## Cr2Si2O7 in C2/m
r²SCAN+rVV10 results
remark: not the ground state
maximum site-projected spin moment: 2.590 μB

## Al7RhNi6Ag2 in I-42m
PBEsol results
cell volume per atom: 13 Å3/atom

## UPt in R-3m, (11-20) surface, 7.1 Å film
LDA results
surface energy σ: 2.1 J/m^2

## ordered Ga0.75Al0.25Sb in P-4m2, indium dopant on a gallium site (InGa) (site 1 of 2), 1 in 12
PET-OMAD-S (machine-learned potential) results
substitution energy: 0.2 eV